When an O atom (bonded to 1 In and 3 Zn at 1.99 to 2.04 Å) in In-Ga-Zn oxide (amorphous, 4:2:3 metal atomic ratio) (melt-quench model no. 4, without defects) is calculated with DFT (r2SCAN) (remark: such values missed their lab check; a learned potential made the glass), the ¹⁷O C_Q is -3.78 MHz and the ηQ is 0.21.
When HN(CH3)2(ads) → N(CH3)2(ads) + H(ads) on tetragonal MoSi2(112) (Si termination, Si precoverage 14.5 nm⁻²) (lateral cell area: 1.24 nm²) is calculated with harmonic transition-state theory on RPBE//rev-vdW-DF2 (remark: the layer is metastable), the base-10 logarithm of the per-site reverse rate constant in s⁻¹ at 300 °C and unit coverages is -1.7 and the log10 of the fraction of gas-phase collisions with the surface that lead to reaction at 300 °C is -5.1.
We ran ωB97M-V/SMD//B3LYP-D4 on the cleavage of the Si–O bond in Si(OH)2F-OH by aqueous HF (microsolvated by 3 extra waters, 1 mol/L etchant, associative route) (remark: this method missed its lab check) and found that its electronic energy of the exit-channel complex relative to the separated-reactant asymptote is -59.1 kJ/mol.
When the CH2CH + O → C2H2 + OH reaction with all species adsorbed on Rh(111) is calculated with rev-vdW-DF2 (remark: not checked against measurements), the reaction energy with each species adsorbed separately is -0.13 eV.
We ran DFT (r2SCAN) on an O atom (bonded to 4 In; 2.93 Å from the defect) at interstitial H (charge +1; as a hydroxyl; nearest metals In at 2.5 Å, In at 2.6 Å, In at 2.6 Å, In at 2.9 Å and In at 3.1 Å) in amorphous In-Ga-Zn oxide (In:Ga:Zn = 10:1:1) (remark: such values missed their lab check; a learned potential made the glass) and found that its ¹⁷O C_Q is 2.09 MHz and its ηQ is 0.88.
We ran transition-state theory on HSE06-D3(BJ)//r²SCAN+rVV10 on the reaction Mo(CO)6 → Mo(CO)5* + CO on amorphous HfO2 surface with an OH density of 6.7 nm⁻² (supercell area 1.19 nm², p_gas = 10 Pa) (remark: r2SCAN+rVV10 missed its lab check on sticking probabilities; one patch of a glass that a learned potential made) and found that its Arrhenius activation energy of the surface reaction starting from the adsorbed state at 250 °C is 1.20 eV, its log10 of the surface reaction rate constant relative to the adsorbed state, k in s⁻¹, T = 250 °C is 1.3, its log10 of the backward rate constant (s⁻¹) at 250 °C is 6.9 and its log10 of the reaction probability at 250 °C is -7.3.
We ran DFT (r2SCAN) on an O atom (bonded to 1 In and 2 Ga; 3.19 Å from the defect) at an O vacancy holding one H (charge +1; as H on metal; the missing O was bonded to 1 Ga and 3 Zn; nearest metals Ga at 1.7 Å, Zn at 2.0 Å, Zn at 2.3 Å, Zn at 2.6 Å and Ga at 3.8 Å) in amorphous InGaZnO4 of low density (4.75 g/cm³) (remark: not checked against measurements; a learned potential made the glass; without the cell's charged background, about 0.2 eV higher per unit of positive charge; with the core hole its sign may differ) and found that its initial-state O 1s core-level binding energy shift relative to the O average in the defect-free film is -0.06 eV and its initial-state ΔBE(O 1s) vs. the same atom without the defect is 0.24 eV.
We ran ωB97X-D3(BJ) on gaseous Mo(CO)(PMe3)⁻ (doublet, anion of: carbonyl(trimethylphosphine)molybdenum) (remark: a ground state's spin is unsure) and found that its zero-point vibrational energy (ZPVE) is 3.343 eV.
When the gas-phase reaction Ti(NEt2)4 → TiH(NEt2)3 + EtN=CHMe is calculated with transition-state theory on r²SCAN-D4//PBE0-D3(BJ) (remark: not checked against measurements), the log10(k∞/s⁻¹) at 200 °C is -8.3, the log10(k∞/s⁻¹) at 300 °C is -4.6 and the log10(k∞/s⁻¹) at 400 °C is -2.0.
When the etch step (*Si)2(*SiF)Si• + HF(g) → (*Si)2(*SiF)SiF + H(g) (the dangling bond taking F from HF) on F-terminated Si(100)-(2×1), one F per dimer atom (A = 1.18 nm² per surface cell) is calculated with r²SCAN+rVV10, the ZPE(separated products) − ZPE(separated reactants) is -0.18 eV.
When the reaction [C2F3O2]* + HfCp(NMe2)3 → NMe2* + [C2F3O2]Hf(C5H5)(NMe2)2* (HfCp(NMe2)3 = (cyclopentadienyl)tris(dimethylamido)hafnium) at a full inhibitor layer of CF3COOH (bound by CF3COOH → C2O2F3* + ½ H2; 6.1 per nm²) on clean copper (111) surface (slab cell with a surface area of 1.48 nm²) is calculated with r²SCAN+rVV10 (remark: not checked against measurements; a surface atom is drawn up, over an unknown barrier), the E(adsorbed products) − E(separated reactants) is 0.78 eV.
We ran r²SCAN+rVV10 on the reaction H* + H* → H2(g) (recombinative desorption; both atoms leave one Ge atom) with both atoms from the first of two neighbouring top atoms that aren't dimerised (GeH-H and GeH-H) on H-covered Si(001)-2×1, with its top layer of Ge (lateral cell area of 2.36 nm²) and found that its ZPE correction to the barrier is -0.11 eV and its ZPE correction to the reaction energy, with separated products as the final state is -0.14 eV.
When the gas-phase dissociative ionization e⁻ + HfCl3(OtBu) → HfCl3⁺ + OtBu + 2 e⁻ is calculated with B2GP-PLYP-D3(BJ)//ωB97X-D3(BJ) (remark: not checked against measurements), the 0 K thermochemical threshold energy is 13.45 eV.
When an O atom (bonded to 3 Zn at 1.87 to 1.92 Å) in In-Ga-Zn oxide (amorphous, 1:3:6 metal atomic ratio) (melt-quench model no. 1, without defects) is calculated with HSE06 on r²SCAN geometries (remark: such values missed their lab check; a learned potential made the glass; the sign means little, as η is near 1), the ¹⁷O C_Q is 2.90 MHz.
When the reaction Al* + F* + Hacac(g) → Al(acac)* + HF(g) at a top Al atom (originally bonded to 5 F) on non-crystalline AlF3 (A = 1.39 nm² per surface cell) is calculated with r²SCAN+rVV10 (remark: not checked against measurements; one site of one small amorphous model), the ligand-uptake reaction energy is -0.47 eV.
We ran r²SCAN-D4//ωB97X-D3(BJ) on gaseous Sc(MeCp)3 (name: tris(methylcyclopentadienyl)scandium) (remark: not checked against measurements) and found that its IE_v is 6.32 eV, its adiabatic ionisation energy is 6.23 eV, its EA_vert is 0.30 eV, its EA_adiab is 0.59 eV and its negative-ion vertical detachment energy is 0.57 eV.